Simulation summary

Formula	Symmetry	System	Theory	Result
GaTeI	Pnnm, no. 58	-	HSE06+D3	magnetization M 0.00 Bohr magnetons per atom
ZnBeO2 (zinc beryllium oxide)	I-42d, no. 122	temperature: 300, mass of: Be, mass: 65.4	Boltzmann equation in r2SCAN, with Be's mass set to 65.4	Tr(κ_ph)/3 at T = 300 K from the phonon Boltzmann equation at the r2SCAN level, with one atomic species assigned a different mass 29.79 W/(m K); largest eigenvalue of κ_lat (r2SCAN, phonon BTE, T = 300 K, one element's mass altered) 31.68 W/(m K); r2SCAN BTE phonon thermal conductivity κ_ph in the direction of poorest heat conduction at 300 K, with one element assigned a different mass 26.00 W/(m K); lattice thermal conductivity anisotropy κ_max/κ_min at 300 K with one element's mass changed (BTE, r2SCAN) 1.22; direction-averaged κ_L at 300 K without isotope scattering (r2SCAN phonon BTE, modified atomic mass for one element) 31.08 W/(m K); mean relative phonon linewidth at 300 K (BTE, r2SCAN, one element's mass changed) 1.21 %